## bare TiN(100), reaction [C5HF6O2]* + Mo(CO)6 → [C5HF6O2]Mo(CO)5* + CO at a full inhibitor layer of hexafluoroacetylacetone (enol) (bound by Hhfac → C5HO2F6* + ½ H2; 2.8 per nm²), less one molecule per cell,, 1.78 nm² cell, gas at 10 Pa
transition-state theory on r²SCAN+rVV10 results
remark: not checked against measurements; from a constrained structure, not a true saddle; its electronic state is in doubt; with estimated vibrations
log10(ν / s⁻¹) of the reaction out of the adsorbed state at 250 °C: 13.1
log10 of the forward rate constant from the adsorbed state (s⁻¹) at 250 °C: -16.0